Pb$_{2}$(PO$_{4}$)I (#14)
functional: DFT-r2SCAN
⟨V$_{Bader}$⟩(Pb): 24.1 Å³
⟨V$_{Bader}$⟩(P): 2.8 Å³
⟨V$_{Bader}$⟩(O): 15.1 Å³
⟨V$_{Bader}$⟩(I): 50.5 Å³

TlFeS2 (C2/m)
functional: DFT-r2SCAN
electron effective mass perpendicular to the bc plane: 3.1 mₑ
electron effective mass along the b axis: 3.4 mₑ
electron m* (∥ c): 4.4 mₑ

La$_{3}$CoC$_{4}$ (#12)
functional: DFT-r2SCAN
elastic stiffness C44: 56.7 GPa
elastic stiffness C55: 43.8 GPa
elastic stiffness C66: 11.8 GPa
elastic stiffness C15: -38.8 GPa
elastic stiffness C25: 5.0 GPa
elastic stiffness C35: 15.6 GPa

Ca$_{3}$IrAl$_{3}$Si$_{2}$ (#189)
functional: DFT-r2SCAN
electron occupation of the 5d subshell per iridium atom: 8.4
occupied Ir 5d band center relative to the Fermi level: -2.28 eV
electron occupation of the 3p subshell per aluminum atom: 2.4
occupied Al 3p band center relative to the Fermi level: -3.12 eV
electron occupation of the 3p subshell per silicon atom: 3.6
occupied Si 3p band center relative to the Fermi level: -1.95 eV

Ge$_{2}$AsTe$_{6}$ (#15)
functional: r2SCAN+rVV10
electron occupation of the 4s subshell per germanium atom: 1.7
occupied Ge 4s band center relative to the Fermi level: -8.00 eV
electron occupation of the 4p subshell per germanium atom: 2.4
occupied Ge 4p band center relative to the Fermi level: -4.30 eV
electron occupation of the 4s subshell per arsenic atom: 1.9
occupied As 4s band center relative to the Fermi level: -10.82 eV

HfTi4Bi (C2/m)
functional: DFT-r2SCAN
d ln M/d ln V: 3.35
hydrostatic bulk modulus: 102 GPa

Ba3(SeO3)2I2 (C2/c)
functional: DFT-r2SCAN
nearest-neighbour Se–O distance: 1.68 Å
nearest-neighbour Ba–O distance: 2.67 Å
nearest-neighbour Ba–I distance: 3.49 Å

ordered LaSb$_{0.5}$P$_{0.5}$ (#123)
functional: r2SCAN+rVV10
occupied Sb 5p band center relative to the Fermi level: -1.71 eV
electron occupation of the 3p subshell per phosphorus atom: 4.0
occupied P 3p band center relative to the Fermi level: -1.46 eV

SrMn(BO3)2 (R-3)
functional: r2SCAN+U
in-plane (ab) electron effective mass: 3.9 mₑ

Gd$_{2}$Al (#62)
functional: DFT-r2SCAN
site-projected magnetic moment of Al: -0.16 Bohr magnetons

CaLa$_{2}$As$_{3}$ (#164)
functional: r2SCAN+rVV10
La quadrupolar coupling constant C$_{Q}$ (absolute value): 9.36 MHz
highest nuclear quadrupole resonance frequency of lanthanum: 2.00 MHz

Ba$_{6}$Bi$_{2}$P (#14)
functional: r2SCAN+rVV10
nearest-neighbour Ba–P distance: 3.06 Å
nearest-neighbour Ba–Bi distance: 3.55 Å

Nb$_{5}$W$_{4}$Fe (#123)
functional: r2SCAN + spin-orbit coupling
orbital moment of Fe for c-axis magnetisation: 0.072 Bohr magnetons
Fe orbital moment for magnetization along the a axis: 0.070 Bohr magnetons

Sm2SCl4 (C2/c)
functional: DFT-r2SCAN
V$_{zz}$ at the S nucleus: 1.79 ×10²¹ V/m²
S-site field-gradient asymmetry parameter: 0.49
S quadrupolar coupling constant C$_{Q}$ (absolute value): 3.01 MHz
highest nuclear quadrupole resonance frequency of sulfur: 1.56 MHz

Sc$_{2}$PdSi$_{3}$ (#69)
functional: DFT-r2SCAN
enthalpy of formation: -0.80 eV/atom

CsCrF$_{4}$ (#189)
functional: DFT-HSE06
calculated bandgap energy: 5.08 eV